Formula, System, Theory, Result
AlN, "(S_N + V_N) complex, charge -1, spin 1/2, about C1 symmetry, nucleus: Al with 3 N at 1.94 to 1.97 Å, with the most spin", PBEsol on HSE06 geometries, e²qQ/h of ²⁷Al -4.25 MHz; spin-up minus spin-down electron count in the atom's Voronoi cell 0.183 electrons
alpha-Al2O3, "Mo_i, charge +2, spin 1, about S6 symmetry, nucleus: Al with 6 O at 1.82 to 2.00 Å, 3.71 Å from the atom with the most spin, mean of 6 alike", HSE06, e²qQ/h of ²⁷Al -2.97 MHz; EFG asymmetry (Vxx − Vyy)/Vzz 0.77; spin-up minus spin-down electron count in the atom's Voronoi cell 0.002 electrons; local s-channel spin population (PAW-sphere projection) 0.001 electrons; l = 1 component of the spin population in the atom's PAW sphere 0.001 electrons